With r²SCAN, we obtain for CsCuBr$_{2}$I [I4/mmm] (on the lattice of CsAgBr2I) a second-order elastic constant C$_{11}$ of 25.48 GPa, a second-order elastic constant C$_{12}$ of 3.55 GPa, a second-order elastic constant C$_{13}$ of 4.05 GPa, a second-order elastic constant C$_{33}$ of 31.21 GPa and a second-order elastic constant C$_{44}$ of 5.24 GPa.

Calculations on AuNdO$_{2}$ [R$\bar{3}$m] with SevenNet-0 (machine-learned potential) yield a second-order elastic constant C$_{11}$ of 192.8 GPa, a second-order elastic constant C$_{12}$ of 194.3 GPa, a second-order elastic constant C$_{13}$ of 93.68 GPa, a second-order elastic constant C$_{33}$ of 96.90 GPa and a second-order elastic constant C$_{44}$ of -115.1 GPa.

With GGA-PBEsol, we obtain for SbAlAs$_{2}$ [P3m1] (remark: doubtful: the cell is unstable against strain in DFT) a second-order elastic constant C$_{11}$ of 82.66 GPa, a second-order elastic constant C$_{12}$ of 35.67 GPa, a second-order elastic constant C$_{13}$ of 17.58 GPa, a second-order elastic constant C$_{33}$ of 40.90 GPa and a second-order elastic constant C$_{44}$ of -17.55 GPa.

Calculations on NbMoCo8Al2 [P3m1] with r²SCAN (remark: doubtful) yield a second-order elastic constant C$_{11}$ of 238.6 GPa, a second-order elastic constant C$_{12}$ of 162.7 GPa, a second-order elastic constant C$_{13}$ of 130.0 GPa, a second-order elastic constant C$_{33}$ of 293.3 GPa and a second-order elastic constant C$_{44}$ of -17.15 GPa.

Calculations on CaPbF6 [R-3] with GGA-PBEsol (remark: doubtful: the cell is unstable against strain in DFT) yield a second-order elastic constant C$_{11}$ of 49.57 GPa, a second-order elastic constant C$_{12}$ of 65.51 GPa, a second-order elastic constant C$_{13}$ of 28.44 GPa, a second-order elastic constant C$_{33}$ of 106.0 GPa and a second-order elastic constant C$_{44}$ of -21.07 GPa.

Calculations on Mo$_{2}$Al$_{3}$ [I4/mmm] (on the lattice of Fe2Al3) with MACE-MPA-0 (machine-learned potential) yield a second-order elastic constant C$_{11}$ of 262.0 GPa, a second-order elastic constant C$_{12}$ of 317.5 GPa, a second-order elastic constant C$_{13}$ of 311.2 GPa, a second-order elastic constant C$_{33}$ of 408.8 GPa and a second-order elastic constant C$_{44}$ of 165.4 GPa.

Calculations on CrIr$_{2}$Sn [Fm$\bar{3}$m] with MACE-MPA-0 (machine-learned potential) (remark: doubtful: the cell is unstable against strain in DFT) yield a second-order elastic constant C$_{11}$ of 96.11 GPa, a second-order elastic constant C$_{12}$ of 213.7 GPa and a second-order elastic constant C$_{44}$ of 94.62 GPa.

With PET-OMat-S (machine-learned potential), we obtain for CoIrCuZn [F$\bar{4}$3m] a second-order elastic constant C$_{11}$ of 171.4 GPa, a second-order elastic constant C$_{12}$ of 192.6 GPa and a second-order elastic constant C$_{44}$ of 101.1 GPa.